Simulation summary

formula, system, method, length of the new W-O bond in the product [Å], length of the new F-Hf bond in the product [Å]
bare HfO2(-111) slab of the monoclinic polymorph, "reaction WF6 → WF5* + F* (dissociative adsorption), 1.31 nm² cell", r²SCAN+rVV10, 1.77, 1.91